Calculated properties

- clean Si(001)-2×1, reaction In(CH3)3(g) → In(CH3)2* + CH3* (dissociative adsorption; the two halves go to the two atoms of one dimer) at whichever two nearby dimer atoms give the lowest path (bare Si and bare Si), 2.36 nm² cell: r²SCAN+rVV10 (remark: its k-points omit Γ, so the gap may be too wide) highest occupied level of the slab (before the step, relative to vacuum) -5.35 eV, lowest unoccupied level of the slab (before the step, relative to vacuum) -4.77 eV
- α-quartz SiO$_{2}$(0001) with a silanol number of 9.7 OH/nm² (all geminal), etch step (*O)2SiF2 + H2O(g) + H2O(g) → (*O)SiF2(OH) + *OH + H2O(g) (H2O breaking the Si-O back bond, with a second H2O as the proton's relay), 1.44 nm² cell: r²SCAN+rVV10 highest occupied level of the slab (after the step, with any gaseous product gone, relative to vacuum) -8.19 eV, lowest unoccupied level of the slab (after the step, with any gaseous product gone, relative to vacuum) -1.91 eV, change in the cell's outward dipole (after the step, with any gaseous product gone, from the surface before the step) 0.03 e Å